Calculated properties

r2SCAN run on Pt2Si (space group I4/mmm), Re substituting for Pt, 1 in 16 finished: density of states within about 0.4 eV of the Fermi level = 0.249 states/eV per atom
r2SCAN run on SrCu2Si2 (space group I4/mmm), Pt substituting for Cu, 1 in 10 finished: density of states within about 0.4 eV of the Fermi level = 0.337 states/eV per atom
HISS run on Y3Rh2AuIn3 (space group P-62m) finished: density of states within about 0.4 eV of the Fermi level = 0.476 states/eV per atom
WC run on Al5ZnS8 (space group F-43m), selenium substituting for sulfur (next to 3 Al and 1 Zn), 1 out of 32 (remark: doubtful) finished: density of states within about 0.4 eV of the Fermi level = 0.156 states/eV per atom